hexagonal Fe5N (P-6m2) by DFT (r2SCAN) -> formation energy 0.13 eV/atom
Mg6As (Pm) by DFT (r2SCAN) -> formation energy -0.23 eV/atom
tetragonal FeAlGe2 (P42/mnm) by DFT (r2SCAN) -> formation energy 0.15 eV/atom
monoclinic RuV2O7 (C2/c) by r2SCAN+rVV10 -> formation energy -2.10 eV/atom
orthorhombic TiSn3Sb5 (Pma2) by r2SCAN+rVV10 -> formation energy -0.10 eV/atom
orthorhombic MgInO2 (Pnnm) by DFT (r2SCAN) -> formation energy -2.11 eV/atom
NiPtGeO5 (P-1) by r2SCAN+U -> formation energy -1.24 eV/atom
rhombohedral In5Si2 (R-3m) by DFT (r2SCAN) -> formation energy 0.07 eV/atom
tetragonal Cu2ZnO4 (I41/a) by r2SCAN+U -> formation energy -0.84 eV/atom
Gd2UHfO8 (Pmm2) by DFT (r2SCAN) -> formation energy -3.65 eV/atom
orthorhombic FeGa2Sn (Pnma) by DFT (r2SCAN) -> formation energy 0.07 eV/atom
orthorhombic La2Sc3Ni5 (Pmm2) by DFT (r2SCAN) -> formation energy -0.35 eV/atom
monoclinic HfTiSe3 (C2/m) by r2SCAN+rVV10 -> formation energy -1.44 eV/atom
orthorhombic CoO (C2221) by r2SCAN+U -> formation energy -1.20 eV/atom; vs experimental value: CoO (Fm-3m): formation enthalpy -237.9 kJ/mol
CuSiO3 (P-62m) by r2SCAN+U+rVV10 -> formation energy -2.12 eV/atom
Sc3InSe6 (P-6m2) by r2SCAN+rVV10 -> formation energy -1.43 eV/atom